{"formula": "bare AlN(10-10)", "case": "surface Al atom (bonded to 3 N, and to N of the adsorbate; level with the adsorbate-free surface's top heavy atom; one of 2 alike) beside reacted SiH(NMe2)3 (split into C4H13N2Si (on Al and N) and C2H6N (on Al)), coverage 1.08 per nm²", "xc": "r²SCAN on r²SCAN+rVV10 geometries", "remark": "other products may be lower", "Bader effective charge of aluminum in the ground state [e]": 2.39, "atoms-in-molecules (AIM) charge on Al with the core vacancy present and its charge counted [e]": 2.68, "spread of the Al 2p3/2 initial-state shifts across like atoms (highest minus lowest) [eV]": 0.28}
{"formula": "alpha-Al2O3", "sg": "R-3c", "case": "N on O's site next to interstitial H, charge 0", "xc": "r2SCAN meta-GGA", "mean Bader charge per atom for 2 Al atoms lying 1.9 Å from the defect center [e]": 2.50, "Bader charge of one Al atom 2.0 Å from the defect center [e]": 2.50, "Bader charge of one O atom 2.3 Å from the defect center [e]": -1.67, "Bader charge of one Al atom 2.3 Å from the defect center [e]": 2.51, "Bader charge of one O atom 2.4 Å from the defect center [e]": -1.67, "mean Bader charge per atom for 2 O atoms lying 2.5 Å from the defect center [e]": -1.67}